DFT results

Task: estimate the HSE06 + one-dimensional multiphonon theory result for a Cu interstitial defect in baddeleyite-type HfO2 (total magnetic moment 1 μB for q = +2 and 0 μB for q = +1) (remark: one vibration describes it poorly; other routes probably dominate; depends on where the coupling is taken; such values missed their lab check badly, and real capture can be far faster).
Answer: electron capture cross section by direct multiphonon emission at 300 K for the defect in charge state +2 5.6e-23 cm², electron capture cross section by direct multiphonon emission at 150 K for the defect in charge state +2 2.3e-23 cm², electron capture cross section by direct multiphonon emission at 450 K for the defect in charge state +2 2.9e-22 cm², direct multiphonon rate coefficient for electron capture at T = 300 K into the defect with initial charge q = +2 5.3e-16 cm³/s and Eσ for electron capture near 300 K, initial charge state q = +2 0.07 eV